C10 Ge7 Si1 Sn2 (C2, No. 5) by PET-OMat-S+D3(BJ) (machine-learned potential) => volume 12.5 Å³/atom
Al4 As1 P2 Sb1 (Pmm2, No. 25), -2% equibiaxial strain in (010) by PBEsol (remark: without LO-TO splitting) => top optical phonon 421 cm-1
C2 O8 Pb1 Si1 (P3m1, No. 156) by SevenNet-0 (machine-learned potential) => volume 18.2 Å³/atom
LiPF6 (R-3), +2% biaxial strain in the (0001) plane by PBE+D4 => mean electron mass 0.87 m_e